the surface reaction CNH(ads) → NH(ads) + C(ads) on aluminum-terminated γ-TiAl(110) was studied in RPBE//rev-vdW-DF2 (remark: not checked against measurements), where its reaction energy for separately adsorbed reactants and products equals -0.82 eV.
Within optB88-vdW//rev-vdW-DF2, loss of one O atom from adsorbed CH$_3$C(O)CC(CH$_3$)O to the surface, forming CH$_3$CCC(CH$_3$)O* and O*, on Al-terminated RuAl(100) (remark: not checked against measurements) is found to have a reaction energy for separately adsorbed reactants and products of 0.28 eV.
Within rev-vdW-DF2//r2SCAN+rVV10, the reaction Sb (adatom) + As (top layer) → Sb (top layer) + As (adatom) (an adatom's exchange into the top layer) on unpassivated clean AlAs(110) surface (1.36 nm² surface cell) (remark: not checked against measurements) is found to have a Δ$_r$E of 0.56 eV.
Within rev-vdW-DF2, AlH$_3$(N(CH$_3$)$_3$)* → AlH$_2$(N(CH$_3$)$_3$)* + H* on Al/Co-terminated CoAl(110) (remark: this method puts whole depositions too far uphill) is found to have a reaction energy for separately adsorbed reactants and products of -0.15 eV.
Within RPBE//rev-vdW-DF2, the decomposition of SiH$_2$I$_2$* into SiHI$_2$* and H* over Ni/Si-terminated NiSi(010) (lattice constants ordered b < a < c) (remark: not checked against measurements; a bond is so stretched that an adsorbate may be little more than its pieces) is found to have a reaction energy for separately adsorbed reactants and products of -0.43 eV.
Within optB88-vdW//rev-vdW-DF2, MoF$_2$* → MoF* + F* on Mo(110) precovered with 6.2 O/nm² (surface cell area 1.12 nm²) (remark: this method puts whole depositions too far uphill; the layer rearranges into a higher form than its reference, and a lower one may exist) is found to have a reaction energy for separately adsorbed reactants and products of 0.03 eV.
COOH* dissociation to CO$_2$* + H* at the (211) surface of rhodium was studied in optB88-vdW//rev-vdW-DF2 (remark: not checked against measurements), where its reaction energy for separately adsorbed reactants and products equals -0.16 eV.
the reaction BC* → B* + C* on Si-terminated tetragonal WSi2(112) was studied in optB88-vdW//rev-vdW-DF2 (remark: not checked against measurements; an adsorbed atom has sunk below the surface; the surface itself rearranges), where its reaction energy for separately adsorbed reactants and products equals 0.82 eV.
Within PBE0-D3(BJ) on r2SCAN+rVV10 geometries, the reaction Si-CH3 + HF → Si-F + CH4 of one molecule with one Si-CH3 bond in porous OSG (SiCOH) with CH3/Si = 2/3 (Si$_{27}$C$_{18}$O$_{45}$H$_{54}$ cell) (one bond chosen as representative, 1.83 Å long, coordination 3 O + 1 C at the attacked Si and 3 H + 1 Si at the leaving C, angles to the bond at that C 110°, 110°, 112°) (remark: the same calculation in r2SCAN+rVV10 missed its lab check on reaction energies; the glass is a bond-switching model) is found to have an energy of reaction (referenced to the free gas and pristine glass, with the byproduct desorbed to the gas phase, negative when favorable) of -1.41 eV.
Within r2SCAN+rVV10, the etch step (*Ge)2(*GeF)GeF → the surface without it + GeF2(g) (GeF2 leaving, with its neighbour's F; once the site has reacted with 1 F2) on clean Ge(100) p(2×2) with asymmetric dimers (1.28 nm² surface cell) (remark: this method missed its lab check on desorption; for the first to leave a perfect terrace) is found to have a ΔE$_{rxn}$ (to separated products) of 3.29 eV and a product desorption energy of 1.11 eV.
The reaction HCOOH → O2CH* + H* (by O-H scission) on amorphous HfO2 with 6.7 OH per nm² (1.19 nm² cell) was studied in rev-vdW-DF2//r2SCAN+rVV10 (remark: not checked against measurements; one patch of a glass that a learned potential made; other bonds change too), where its ΔE$_{rxn}$ (separated reactants → adsorbed products) equals -1.28 eV.
The reaction NH2* + H* → NH3(g) (recombinative desorption) at an adatom and the nearest rest atom (N-H and Al-NH2) on otherwise H-covered AlN(0001)-2×2 with N adatoms (1.00 nm² cell) was studied in rev-vdW-DF2//r2SCAN+rVV10 (remark: not checked against measurements), where its reaction energy ΔE with the products at infinite separation equals 3.52 eV, its reaction energy (to the adsorbed products, before desorption) equals 1.79 eV and its desorption energy of the gas-phase product equals 1.73 eV.